Pb$_5$S$_4$Se [I4/mmm, no. 139], at 4.5 GPa / PBE / calculated minimum vertical band gap: 0.199 eV
HfV$_3$N$_4$ [P4/mmm, no. 123] / PBEsol / heat of formation: -1.24 eV per atom